RPBE//r2SCAN+rVV10 run on otherwise H-covered Si(001)-2×1, with its top two layers of Ge, reaction Cl* + H* → HCl(g) (recombinative desorption) at the two atoms of one dimer (Ge-Cl and Ge-H), surface cell area 2.36 nm² (remark: r2SCAN+rVV10 missed its lab check on barriers) finished: activation energy barrier (Ea) = 1.55 eV, reverse barrier from the adsorbed products = 0.10 eV, max(Ej − Ei) over all states i and later states j of the reaction path, including the desorbed state = 1.55 eV
LC-ωPBE-D3(BJ)/SMD//B3LYP-D4 run on OH⁻-induced splitting of GeH(SiH3)(OH)-SiH3 (SiGe model cluster) at its Ge–Si bond under aqueous conditions, microsolvated by 3 extra waters, 1 mol/L etchant, associative route (remark: this method missed its lab check; ωB97M-V's barriers for Ge and SiGe are far above those from measured etch rates) finished: ΔG‡(25 °C, largest rise from reactants or any earlier minimum) = 96.6 kJ mol⁻¹, log10 of the Eyring rate constant per bond (s⁻¹) at 25 °C and 1 M etchant = -4.1
RPBE//r2SCAN+rVV10 run on α-AlF3(01-12) at its fivefold-coordinated site, reaction Al(py)* + 3 F* → Al vacancy + AlF3(py)(g) (py = pyridine) at a top Al atom (originally bonded to 5 F), surface unit cell of 1.92 nm² (remark: not checked against measurements) finished: E_des(etch product) = 2.74 eV
r2SCAN meta-GGA run on fcc Ag Σ83(735)[11-2] STGB (remark: not checked against measurements) finished: ideal work of separation referenced to relaxed pristine surfaces = 1.58 J m⁻², energy per unit area to cleave the defect-free crystal along the boundary planes = 2.13 J m⁻²
rev-vdW-DF2//r2SCAN+rVV10 run on clean tungsten (110) surface, reaction MoO2Cl2 → MoO2Cl* + Cl* at a full inhibitor layer of acetic acid (bound by AcOH → C2H3O2* + ½ H2; 7.4 per nm²), less one molecule per cell,, 1.48 nm² surface unit cell (remark: not checked against measurements; a product has no bond to the surface, and might desorb; the inhibitors move aside, over an unknown barrier) finished: ΔE, separated reactants → adsorbed products = 0.49 eV
a collision-limit estimate on PBE0-D3(BJ) run on gas-phase reaction SiF2(OH)2 → SiF(OH)2 + F (remark: not checked against measurements) finished: upper bound on log10(k∞/s⁻¹) at 200 °C = -54.9, upper bound on log10(k∞/s⁻¹) at 300 °C = -42.3, upper bound on log10(k∞/s⁻¹) at 400 °C = -33.4
r2SCAN+rVV10 run on hydroxylated α-cristobalite SiO2(101) with 4.9 single silanols per nm², reaction O-H* + Mo(NtBu)2(NMe2)2 → O-Mo(NtBu)2(NMe2)* + HNMe2 (first ligand exchange), surface cell area 1.63 nm² finished: Mo-O internuclear distance across the new bond in the optimized product structure = 1.94 angstrom
DD-r2SCAN run on monoclinic zirconium oxide, Pt_Zr center, lowest formation energy configuration for each q (remark: not checked against measurements) finished: transition level ε(0/2-) measured from the VBM = 3.30 eV, pressure dependence of the (0/-2) level above EV, d(ET − EV)/dP = 17 meV/GPa, pressure dependence of the (0/-2) level depth below EC, d(EC − ET)/dP = -15 meV/GPa